HSE06 run on Cs2LiNp3O12 in R-3m finished: theoretical least direct gap = 2.74 eV, theoretical band gap with spin-orbit coupling = 2.30 eV, theoretical least direct gap with spin-orbit coupling = 2.30 eV
HSE06 run on C8H12O2S in P21 finished: theoretical least direct gap = 5.65 eV, theoretical band gap with spin-orbit coupling = 5.65 eV
r²SCAN+rVV10 run on Li2SrPbCl6 in #146 finished: theoretical least direct gap = 4.26 eV, theoretical band gap with spin-orbit coupling = 3.71 eV
HSE06 run on Rb3AgSi4 in #59 finished: theoretical least direct gap = 1.94 eV, theoretical band gap with spin-orbit coupling = 1.72 eV
r²SCAN run on GaBO3 in #62 finished: theoretical least direct gap = 4.58 eV
HSE06 run on Ba2Ag8S7 in #31 finished: theoretical least direct gap = 2.05 eV, theoretical band gap with spin-orbit coupling = 1.93 eV
HSE06 run on C12H15N5O8 in #2 finished: theoretical least direct gap = 3.98 eV, theoretical band gap with spin-orbit coupling = 3.91 eV
HSE06 run on LiCuSn2Cl6 in #146 finished: theoretical least direct gap = 3.67 eV, theoretical band gap with spin-orbit coupling = 3.55 eV, theoretical least direct gap with spin-orbit coupling = 3.55 eV
r²SCAN+rVV10 run on Na2BiInSe4 in #10 finished: theoretical least direct gap = 1.66 eV, theoretical band gap with spin-orbit coupling = 0.97 eV
HSE06 run on LiSeH in #40 finished: theoretical least direct gap = 3.77 eV, theoretical band gap with spin-orbit coupling = 3.75 eV
HSE06 run on GdRuO4 in P-1 finished: theoretical least direct gap = 1.90 eV
r²SCAN run on Gd2UN4 in #55 finished: theoretical least direct gap = 1.67 eV, theoretical band gap with spin-orbit coupling = 1.11 eV
HSE06 run on KBe2VF8 in #148 finished: theoretical least direct gap = 3.82 eV
HSE06 run on Cs2Ce2USe6 in #12 finished: theoretical least direct gap = 2.66 eV
r²SCAN+rVV10 run on Rb4TlBr5 in I4/m finished: theoretical least direct gap = 4.17 eV, theoretical band gap with spin-orbit coupling = 3.70 eV
GW (G0W0@HSE06) run on ordered GeTe0.25Se0.75 in #160 finished: theoretical least direct gap = 0.43 eV, quasiparticle weight at valence top = 0.77, quasiparticle weight at conduction bottom = 0.78, theoretical band gap with spin-orbit coupling = 0.33 eV, theoretical least direct gap with spin-orbit coupling = 0.38 eV
r²SCAN+rVV10 run on C7H11N3O2S in #2 finished: theoretical least direct gap = 2.44 eV
HSE06 run on Rb2CrCl4 in #139 finished: theoretical least direct gap = 1.93 eV
HSE06 run on Rb2NpBr2Cl4 in I4/mmm finished: theoretical least direct gap = 3.63 eV
HSE06 run on CaHI in P4/nmm finished: theoretical least direct gap = 4.50 eV, theoretical band gap with spin-orbit coupling = 3.90 eV, theoretical least direct gap with spin-orbit coupling = 4.28 eV
HSE06 run on C15H11BrO2S in #2 finished: theoretical least direct gap = 3.58 eV, theoretical band gap with spin-orbit coupling = 3.55 eV
HSE06 run on Si(SeO3)2 in P21/c finished: theoretical least direct gap = 6.27 eV, theoretical band gap with spin-orbit coupling = 6.22 eV
HSE06 run on CsK2Ca2Cl7 in #139 finished: theoretical least direct gap = 6.50 eV, theoretical band gap with spin-orbit coupling = 6.36 eV
HSE06 run on GaV3O9 in #15 finished: theoretical least direct gap = 4.00 eV, theoretical band gap with spin-orbit coupling = 3.95 eV